Calculated properties

r2SCAN meta-GGA run on amorphous In2O3 (a-In2O3), In atom (bonded to 5 O; to 6 O without the defect; 2.47 Å from the defect) at an O vacancy holding one H (charge -1; as H on metal; the missing O was bonded to 3 In; nearest metals In at 2.1 Å, In at 2.4 Å, In at 2.5 Å, In at 3.2 Å and In at 3.6 Å) (remark: not checked against measurements; a learned potential made the glass; it may ionize in a larger cell; metals trap two of the electrons, and in HSE06 such forms are almost never as stable as charge +1; includes a lasting rearrangement of the glass; without the cell's charged background, about 0.2 eV higher per unit of positive charge; with the core hole its sign may differ) finished: initial-state contribution to the In 1s binding energy shift from the average over In atoms in the defect-free film = 0.21 eV, initial-state In 1s core-level binding energy shift relative to the same atom in the defect-free structure = 0.18 eV
r2SCAN meta-GGA run on In-Ga-Zn oxide (amorphous, 2:3:1 metal atomic ratio), In atom (bonded to 5 O; 2.93 Å from the defect) at interstitial H (charge +1; as a hydroxyl; nearest metals In at 2.7 Å, In at 2.8 Å, In at 2.9 Å, In at 2.9 Å and In at 3.0 Å) (remark: such values missed their lab check, which had only other elements; a learned potential made the glass; the sign means little, as η is near 1) finished: indium-115 quadrupolar coupling C_Q = -68 MHz, EFG asymmetry parameter η = 0.91
PBE0-D3(BJ)//ωB97X-D3(BJ) run on TiCl3 + rearranged OAc⁺ + 2e⁻ channel in the electron ionization of gas-phase TiCl3(OAc) (remark: not checked against measurements) finished: thermodynamic threshold (T = 0 K) = 11.73 eV
ωB97X-D3(BJ) run on gaseous MgH(NHMe)⁻, doublet, anion of: hydrido(methylamido)magnesium finished: Hirshfeld charge of the magnesium atom = -0.16 e, Hirshfeld charge of the lone H atom attached to the central Mg atom = -0.32 e, Hirshfeld charge on the methylamido ligand = -0.52 e, Hirshfeld atomic spin population of magnesium = 0.88, Hirshfeld spin population on the terminal H atom bonded to the central Mg = 0.06, Hirshfeld spin population on the methylamido ligand = 0.07
optB88-vdW//r2SCAN+rVV10 run on amorphous Si3N4 with 4.3 NH2 and 4.3 NH per nm², reaction NH2* + pyrrole → NC4H4* + NH3, 1.16 nm² cell (remark: not checked against measurements; its edge-sharing tetrahedra may be unusually reactive; one patch of a glass that a learned potential made; the slab has a lower form) finished: reaction energy from the separated reactants to the adsorbed products = -0.63 eV, ΔE, separated reactants → separated products = -0.40 eV, by-product desorption energy = 0.22 eV
rev-vdW-DF2 run on reaction RuF4* → RuF3* + F* on Al-terminated RuAl(100) precovered with 5.6 CH3 per nm², slab cell with a surface area of 1.07 nm² (remark: this method missed its lab check on clean surfaces' barriers; the layer rearranges into a higher form than its reference, and a lower one may exist) finished: transition-state energy relative to the adsorbed reactant = 0.70 eV, E_a of the reverse step, with the products adsorbed apart as the reference = 1.97 eV, ΔΔE_TS (covered − clean, each vs. gas phase) = 1.45 eV
PBE0-D3(BJ)//ωB97X-D3(BJ) run on gas-phase dissociation Ir(hfac)(C2H4)2 → Ir(C2H4)2 + hfac, hfac: hexafluoroacetylacetonato (remark: not checked against measurements) finished: D_0 = 4.05 eV
r2SCAN+rVV10 run on EtCOOH adsorbed on bare Cu2O(111), coverage 0.81 × 10¹⁴ cm⁻², molecular state finished: surface preparation energy (distortion to the adsorption geometry) = 0.44 eV, adsorbate deformation energy = 0.32 eV, interaction energy (E_int) of the distorted fragments, adsorbate and surface = -2.41 eV, nonlocal vdW term of the adsorption energy = -0.27 eV